Simulation summary

We ran PBEsol0 on Br2Cl3Cs2IPb2 in Pmm2, #25 (+2% biaxial strain in the (001) plane) and found that its calculated band gap is 2.95 eV.
We ran PBE0@PBE on Ge3S3Sb2Te3 in Cm, #8 (+1.5% biaxial strain in the (100) plane, other dimensions held) and found that its calculated band gap is 1.30 eV.
We ran DFT-HSE06 on BaO6PbTi2 in Pmm2, #25 and found that its calculated band gap is 3.28 eV.
We ran DFT-HSE06 on OP2Si2 in Cmc21, #36 (+2% biaxial strain in the (001) plane, other dimensions held) and found that its calculated band gap is 2.41 eV.
We ran SCAN on Hf4Ti3N7 in C2/m (+2% uniaxial strain along [010]) and found that its calculated band gap is 0.00 eV.
When Y2GeO5 in C2/c is calculated with HSE06@PBE, the calculated band gap is 5.75 eV.
We ran WC on Cs2KAgF6 in Fm-3m and found that its calculated band gap is 0.00 eV.
We ran DFT-PBEsol on Ge2N4Sn in Imma, #74 (-1% biaxial strain in the (001) plane) and found that its calculated band gap is 0.89 eV.
When SeSiSr3 in P3m1, #156 is calculated with vdW-DF-cx, the calculated band gap is 0.63 eV.
We ran DFT-PBEsol on Sc3AlO6 in R-3 and found that its calculated band gap is 4.04 eV.
We ran SCAN on ordered Ta1.5Nb0.5O5 in Cm, #8 and found that its calculated band gap is 2.31 eV.
When Ba2O6PbTi in P4/mmm, #123 (at 2.5 GPa) is calculated with DFT-PBE (remark: doubtful: the gap is so narrow that the bands may be crossed or inverted), the calculated band gap is 0.10 eV.